Formula, Symmetry, System, Theory, Remark, Result, experiment
anti-Th3P4-type La₄Sb₃, -, -, r2SCAN+rVV10, -, energy of the cheapest swap of two unlike atoms 4.76 eV, -
OsPtSc₂, "Fm3̄m, No. 225", (311) surface, DFT-r2SCAN, -, surface energy 2.26 J/m2, -
In₂O₃, "Pbcn, No. 60", -, DFT-r2SCAN, -, density 7.47 g/cm³; energy above competing phases 39 meV/atom; cohesive energy 4.48 eV/atom, "In2O3 (cubic, Ia-3): cohesive energy = 2152 kJ/mol (atomization energy at 0 K); In2O3 (phase not stated): density = 7.179 g/cm³ (cubic)"
NbO₆SbTi, "P1̄, No. 2", -, "an optimally tuned hybrid (PBE-based, with a spin-orbit correction)", -, "calculated excess of the least direct gap over the band gap, by the optimally tuned hybrid 0.00 eV", -
Pb₂Te₅, "P1, No. 1", -, r2SCAN+rVV10, -, shear modulus 13 GPa; Young's modulus 33 GPa, -
CaO₂, "I4/mmm, No. 139", (001) surface, DFT-r2SCAN, -, surface energy 0.21 J/m2, -
Ba₂CuO₄, "I4/mmm, No. 139", -, r2SCAN+rVV10, -, density 6.53 g/cm³; energy above competing phases 50 meV/atom; cohesive energy 4.87 eV/atom; states at Fermi level 0.32 per eV per atom, -
Mn2Pt5Ge, Pbam, -, DFT-r2SCAN, -, elongation of the equilibrium shape 1.03; flatness of the equilibrium shape 1.014; share of the equilibrium shape on its main form of face 36 %; mean surface energy of the equilibrium shape 1.56 J/m²; formation energy of a 5 nm particle -0.391 eV per atom; sphericity of the equilibrium shape 0.93, -
ordered Sc₀.₁₂₅Ga₀.₈₇₅N, "Cm, No. 8", Li interstitial, a hydrogen-like model (on r2SCAN's band mass), a hydrogen-like estimate, "defect's donor level, below the conduction-band bottom 0.03 eV; defect's deepest level, from the nearer band edge 0.03 eV", -
Gd₂Sb, "I4/mmm, No. 139", -, r2SCAN+rVV10, -, shear modulus 27 GPa; Young's modulus 70 GPa, -
F₆LiTa, "R3̄, No. 148", -, r2SCAN+rVV10, -, shear modulus 24 GPa; Young's modulus 53 GPa, -
Ba₁₆O₄₈Ti₁₂WZr₃, "R3m, No. 160", -, DFT-r2SCAN, -, shear modulus 86 GPa; Young's modulus 213 GPa, -
Pd₃Ta₂, "I4/mmm, No. 139", -, DFT-r2SCAN, -, shear modulus 73 GPa; Young's modulus 195 GPa, -
PbSb₄Te₇, "P3̄m1, No. 164", (101̄4) surface, r2SCAN+rVV10, -, surface energy 0.38 J/m2, -
NdRuAsO, P4/nmm, -, DFT-r2SCAN, -, density 7.96 g/cm³; energy above competing phases -102 meV/atom; states at Fermi level 0.22 per eV per atom, -
O₈PbTl₂W₂, "R3̄m, No. 166", -, DFT-HSE06, -, calculated least direct gap 4.56 eV, -